LAK predicts that Mn2NiIn3 (P4/mmm, no. 123) (remark: doubtful: it includes the strain energy of another functional's geometry) has an enthalpy of formation of 0.11 eV atom⁻¹.